Calculated properties

tetragonal WFe3Si2 (P4/mmm), +1.5% strain applied along the [100] axis by SevenNet-0 (machine-learned potential) → V/N 11.6 A^3/atom
trigonal MgCd2Te3 (P3m1) by GAM → V/N 37.5 A^3/atom
tetragonal BaCaCu (I4mm) by PET-OMAD-S (machine-learned potential) → lowest zone-center optical phonon frequency (negative if imaginary) 61.83 1/cm
In3AlP4 (I-42m), -1.6% biaxial strain in the (100) plane by DFT-PBEsol → strain energy Es 3.854 meV per atom, direction-averaged in-plane stress σip (positive for tension) -1.634 GPa
triclinic Au2HPS4 (P1) by DFT-HSE06 → calculated minimum direct energy gap 2.752 eV
AgBC4N4 (P-43m) by DFT-r2SCAN → static k value 3.1
Zr2Ag (Immm) by DFT-r2SCAN → density 7.544 g cm⁻³, average nearest-neighbor distance ⟨dNN⟩ 3.024 Å, lattice parameter a 3.257 Å, b-axis lattice constant 3.262 Å, c-axis lattice parameter 12.03 Å, ⟨d⟩ from the Ag site to its 12 NNs 3.103 Å
trigonal Hf3S2Se3Te (P3m1) by HSE06+D3(BJ) → bulk modulus 41 GPa
monoclinic K3Sc3Se2STe3 (Cm), +1.6% strain applied along the [100] axis by DFT-r2SCAN → lowest zone-center optical phonon frequency (negative if imaginary) 85.25 1/cm, direction-averaged optical dielectric constant 6.545, n_avg (long-wavelength limit, mean over directions) 2.558
trigonal CdZn2Te3 (P3m1) by DFT-HSE06 (remark: without LO-TO splitting) → highest Γ-point phonon frequency 185 1/cm
triclinic Au2SbAsS4 (P1), -3% equibiaxial strain in (010), other strain components zero by DFT-r2SCAN → strain energy Es 7.994 meV per atom, direction-averaged in-plane stress σip (positive for tension) -1.712 GPa
tetragonal Ti2Ru3 (I4/mmm) by DFT-HSE06 (remark: doubtful: it includes the strain energy of another functional's geometry) → formation enthalpy -0.65 eV atom⁻¹
Ba2H3Cl (P-3m1) by DFT-r2SCAN → static k value 10.7
triclinic LiAgGa2Se3Te (P1) by vdW-DF-cx → electron band mass 0.14 m_e
orthorhombic Ta3W2Ru (Cmm2) by r2SCAN+rVV10 → V/N 16.3 A^3/atom
tetragonal ordered CsK0.5Rb0.5Te (P-4m2) by DFT-HSE06 (remark: doubtful) → hole effective mass (harmonic mean over directions) 2.098 m_e